PBEsol on HSE06 geometries predicts that Ru on Hf's site in monoclinic HfO2 in P21/c (charge +2, spin 1, about C1 symmetry, nucleus: Ru with 7 O at 1.85 to 2.13 Å, part of the defect and with the most spin) (remark: transition-metal guests' couplings missed their lab check; the orbital term is left out, and may be large) has a ¹⁰¹Ru isotropic hyperfine constant of 40.6 MHz and an axial HFC constant b for Ru-101 (A_parallel = a + 2b) of -8.14 MHz.

rev-vdW-DF2 gives the Mo(CH₃)F₄ adsorbate on Mo(110) (remark: some starts fell apart, so it may be short-lived) a max. Mo-F bond length (adsorbate) of 2.15 angstrom.

ωB97X-D3(BJ) gives gaseous RhOBr (name: bromooxorhodium) a Rh–O interatomic distance of 1.649 angstrom, a Rh–Br interatomic distance of 2.345 angstrom and an angle between the Rh–Br and Rh–O bonds of 127 deg.

PBE0-D3(BJ) gives the gas-phase reaction AlH2(SiH3) → AlH2 + SiH3 (remark: not checked against measurements) an enthalpy of bond dissociation at 298 K of 281.4 kJ/mol and a reaction entropy ΔSr (298 K, 1 bar) of 128 J/(mol K).

r²SCAN gives an O atom (bonded to 3 In; 3.05 Å from the defect) at interstitial H (charge +1; as a hydroxyl; nearest metals Zn at 2.4 Å, Ga at 2.5 Å, Ga at 2.6 Å, In at 2.8 Å and In at 3.0 Å) in a-InGaZnO₄ at a low density of 4.75 g/cm³ (remark: such values missed their lab check; a learned potential made the glass; includes a lasting rearrangement of the glass) a C_Q (e²qQ/h) of ¹⁷O of 5.59 MHz and an asymmetry parameter of the nuclear quadrupole interaction of 0.42.

ωB97M-V/C-PCM//B3LYP-D4 with no outer waters predicts that [Ti(OH)₄(H₂O)₂](aq) + C₂H₄O₃ ⇌ [Ti(C₂H₃O₃)(OH)₃(H₂O)](aq) + 2 H₂O (ligand, in any protonation state: glycolate) (remark: not checked against measurements, and ωB97M-V/SMD's mean absolute error on binding constants is 8.1 log units) has a logarithmic equilibrium constant log K at 25 °C of 7.1.

B2GP-PLYP-D3(BJ)//ωB97X-D3(BJ) gives the gas-phase dissociation C2F5CH2OH → CF3CFCH2OH + F (parent molecule: 2,2,3,3,3-pentafluoro-1-propanol) (remark: not checked against measurements) a bond cleavage energy at 0 K of 4.95 eV.

LAK ΔSCF on r2SCAN geometries gives a Zr atom (bonded to 6 O at 2.05 to 2.21 Å; 3.5 Å into the monoclinic ZrO2(010) from the electrode's outer plane) in a stack of TiN(001)/m-ZrO₂(010)/TiN(001) stack (remark: atoms' shifts narrowly missed their lab check; one small model of the interface; the stack has a lower, rebuilt form; the stack's own moments are left out; a final state screened by an electron from the metal, up to 1 eV under the poorly screened one; the oxide's binding energies are probably too high) a shift in Zr 3d core-electron binding energy (CEBE) on going from ZrF₄ gas (vacuum-level zero) to the solid (Fermi-level zero) of -9.01 eV.

LAK on r2SCAN geometries gives an In atom (bonded to 6 O; 3.86 Å from the defect) at interstitial H (charge -1; as H on metal; nearest metals In at 1.8 Å, Ga at 2.4 Å, Zn at 2.6 Å, Zn at 2.7 Å and Ga at 3.3 Å) in In-Ga-Zn oxide (amorphous, 1:1:4 metal atomic ratio) (remark: such values missed their lab check, which had only other elements; a learned potential made the glass; usually not the lowest form at this charge) a C_Q(¹¹⁵In) of 89 MHz.

r²SCAN gives B at a vacancy trap site in ruthenium metal in #194 (B next to 8 Ru, including the vacancy's formation, B taken from α-rhombohedral B) (remark: not checked against measurements) a heat of solution without zero-point correction of 2.00 eV.

PBE0-D3(BJ)/SMD//B3LYP-D4 with no outer waters predicts that the aqueous conversion of [MoF2(OH)3(H2O)]⁻ (distorted octahedral, triplet) to [MoOF2(OH)(H2O)]⁻ (trigonal bipyramidal, singlet) (balanced by liquid water) (remark: not checked against measurements) has a ΔG° at 25 °C of 45.7 kJ/mol.

B3LYP-D4/C-PCM gives the first transition state in the aqueous cleavage of the Si-O bond of SiH2(OSiH3)-OSiH3 (a cluster model of hydrogen silsesquioxane) by HF (3 further explicit waters, etchant at 1 mol/L, associative path; at this point: Si-F forms and 2 H transfers) an interatomic distance r(Si-O) for the bond to the departing group of 1.696 angstrom, a magnitude of the unstable-mode frequency of 488 cm^-1, a Si···F distance for the bond being formed of 1.903 angstrom and a forming bond–leaving group bond angle of 87 deg.

transition-state theory on optB88-vdW//r2SCAN+rVV10 gives the reaction Hf(NMe2)4 → C8H23HfN4* + H* (by C-H scission; Hf(NMe2)4 = tetrakis(dimethylamido)hafnium) at a full inhibitor layer of trimethylamine (bound by NMe3 → C3H8N* + ½ H2; 3.4 per nm²) on pristine W(110) (1.48 nm² cell, gas at 10 Pa) (remark: not checked against measurements; an unconfirmed saddle; assumes that the H is carried off; the inhibitors move aside, over an unknown barrier; with estimated vibrations) a log10 of the net rate per site in s⁻¹ at 150 °C, ignoring competing reactions of -8.6, a log10 of the net rate per site in s⁻¹ at 250 °C, ignoring competing reactions of -8.2 and a log10 of the net rate per site in s⁻¹ at 350 °C, ignoring competing reactions of -8.0.

GGA-PBEsol predicts that the Si adatom on Si/Ti-terminated C49 TiSi2(001) (ideal cut) (remark: not checked against measurements; this ideal face wouldn't be stable in equilibrium) has an effective formation energy, measured from the perfectly stoichiometric bulk crystal at 300 °C of -0.41 eV.

HSE06 + Boltzmann transport with a constant mean free path predicts that SrPdIn₂ in #63 (r2SCAN structure, axes a < c < b) (remark: not checked against measurements) has a transverse Lorentz-force magnetoresistance Δρ/ρ (mean over three axes, B × MFP = 100 T nm) of 2.8 %, a transverse Lorentz-force magnetoresistance Δρ/ρ (mean over three axes, B × MFP = 1000 T nm) of 50 %, an orbital LMR at B × MFP = 100 T nm (mean of three axes) of 0.83 % and an orbital LMR at B × MFP = 1000 T nm (mean of three axes) of 17 %.

ωB97M-V//ωB97X-D3(BJ) predicts that the gas-phase dissociation Mo(EtCp)(CO)2(NO)⁻ → Mo(EtCp)(CO)2 + NO⁻ (remark: not checked against measurements) has a dissociation energy (T = 0 K) of 3.81 eV.

transition-state theory on PBE0-D3(BJ) gives the gas-phase reaction TeH(nPr) → Te + C3H8 (remark: not checked against measurements; the products need a change of spin) a log10 of the high-pressure-limit rate constant in s⁻¹ at 200 °C of -4.2, a log10 of the high-pressure-limit rate constant in s⁻¹ at 300 °C of -1.2 and a log10 of the high-pressure-limit rate constant in s⁻¹ at 400 °C of 1.0.

r2SCAN on r2SCAN+rVV10 geometries gives a surface Si atom (bonded to O, Si and Ge, and to O of the adsorbate; 1.4 Å below the adsorbate-free surface's top heavy atom) beside reacted acetic acid (inserted into a surface Ge-Si bond) on Si0.5Ge0.5(100), with OH on each dimer's Si and H on its Ge, on alternate sides of the row (coverage 0.82 per nm²) (remark: one random arrangement of the alloy; other products may be lower) a Bader effective charge of silicon in the ground state of 1.74 e and a Bader charge on core-ionised Si, counting the hole's positive charge of 1.11 e.

a collision-limit estimate on CCSD(T)//PBE0-D3(BJ) gives the gas-phase reaction ScCp2(NHtBu) → ScCp2 + NHtBu (remark: not checked against measurements) a log10 of an upper bound on the high-pressure rate constant in s⁻¹ at 200 °C of -19.8, a log10 of an upper bound on the high-pressure rate constant in s⁻¹ at 300 °C of -12.8 and a log10 of an upper bound on the high-pressure rate constant in s⁻¹ at 400 °C of -7.8.

PBEsol at r2SCAN's lattice gives the Al_C defect in 4H-silicon carbide in #186 (4H polytype, charge +4, Cs symmetry, atom: the defect's Al, with 3 C and 5 Si as neighbours) a highest single-atom vibrational wavenumber in a 96-site cell with one k-point and all other atoms frozen of 447 cm^-1.

ωB97M-V/SMD//B3LYP-D4 gives the aqueous cleavage of the Si-O bond of Si(OH)2(O⁻)-OSiH3 (a cluster model of SiO2 in an alkali) by H3PO4 (3 further explicit waters, etchant at 1 mol/L, associative path) (remark: this method missed its lab check) a ΔGRC relative to isolated reactants (T = 25 °C) of -60.8 kJ/mol, a relative Gibbs energy of TS1 (Si-O formation, 25 °C, separated reactants taken as zero) of -26.0 kJ/mol, a Gibbs free energy change for forming the intermediate adduct from the separated reactants at 25 °C of -26.5 kJ/mol, a G_rel of transition state 2 (H transfer and Si–O bond rupture, 25 °C, zero at the isolated reactants) of 3.3 kJ/mol and a free energy of the product complex with respect to the isolated reactants at 25 °C of -45.1 kJ/mol.

PBEsol on r2SCAN+rVV10 geometries gives a freestanding (111)-oriented monoclinic Hf₀.₅Zr₀.₅O₂ (P21/c) thin film with a thickness of 2 cation layers (Hf and Zr in alternate planes, with 4 H2O taken up on each face per 49 Å² cell) (remark: not checked against measurements; sensitive to the arrangement of H) an absolute vacuum-level difference between the two surfaces of 0.16 eV.

scalar-relativistic r2SCAN gives a free pair of neutral scandium and manganese atoms (lowest electronic state found, spin-unrestricted) a net number of unpaired electrons at 1.1 Å of 0.00, a net number of unpaired electrons at 1.2 Å of 0.00, a net number of unpaired electrons at 1.3 Å of 2, a net number of unpaired electrons at 1.4 Å of 2, a net number of unpaired electrons at 1.5 Å of 2 and a net number of unpaired electrons at 1.6 Å of 2.

ωB97M(2) with measured sublimation enthalpies and rev-vdW-DF2's formation energy of the solid gives the reaction 3 Rh(Me-amd)(CO)2(g) + 2 Si2H6(g) → Rh3Si4(s) + 3/2 CH3CHNCH3(g) + 3/2 CH3NCCH2(g) + 3 HCN(g) + 6 CO(g) + 9 H2(g) (Me-amd: N,N'-dimethylacetamidinate) (remark: the same calculation in ωB97M-V missed its lab check) a ΔH_rxn(298 K) of 2.39 eV.